Computed values

At the r2SCAN meta-GGA level, rhombohedral Lu2Th3C (R-3m, rhombohedral) shows a formation enthalpy of -0.21 eV atom⁻¹.